{"compound": "Zn atom dissolved interstitially in amorphous InGaZnO4", "system": "Fermi level at mid-gap", "method": "HSE06 on r2SCAN geometries", "remark": "not checked against measurements; a learned potential made the glass", "most stable charge state [e]": 2}
{"compound": "Al atom dissolved interstitially in amorphous SrTiO3", "system": "Fermi level at mid-gap", "method": "DFT-r2SCAN", "remark": "not checked against measurements; a learned potential made the glass", "most stable charge state [e]": 3}
{"compound": "an extra Zn atom in fluorosilicate glass (SiOF) with 7% F", "system": "Fermi level at mid-gap", "method": "HSE06 on r2SCAN geometries", "remark": "not checked against measurements; the glass is a bond-switching model; no lower charge was tried", "most stable charge state [e]": 0.00}
{"compound": "extra Sr atom in organosilicate glass (SiCOH) with CH2 as a quarter of its bridges", "system": "Fermi level at mid-gap", "method": "HSE06 on r2SCAN geometries", "remark": "not checked against measurements; the glass is a bond-switching model", "most stable charge state [e]": 2}
{"compound": "AlN", "space_group": "P63mc, hexagonal", "system": "O substituting for N at a mixed (a+c) threading dislocation, Burgers vector 1/3⟨11-23⟩, line along [0001], glide plane (1-100), lowest core structure found, one defect per 10.0 Å of line", "method": "HSE06 on r2SCAN geometries", "remark": "not checked against measurements", "most stable charge state (at the core, Fermi level at mid-gap) [e]": 1, "most stable charge state (in the bulk, Fermi level at mid-gap) [e]": 1, "transition level above the bulk valence band (+1/-1, at the core) [eV]": 3.64, "transition level above the bulk valence band (+1/-1, in the bulk) [eV]": 5.13}
{"compound": "Cu atom dissolved interstitially in amorphous GeO2", "system": "Fermi level at mid-gap", "method": "DFT-r2SCAN", "remark": "not checked against measurements; a learned potential made the glass", "most stable charge state [e]": 1}
{"compound": "an extra Al atom in amorphous SiO2 of ordinary density, built by bond switching", "system": "Fermi level at mid-gap", "method": "DFT-r2SCAN", "remark": "not checked against measurements; the glass is a bond-switching model", "most stable charge state [e]": 1}
{"compound": "an extra K atom in amorphous ZrO2", "system": "Fermi level at mid-gap", "method": "PBEsol on r2SCAN geometries", "remark": "not checked against measurements; a learned potential made the glass", "most stable charge state [e]": 1}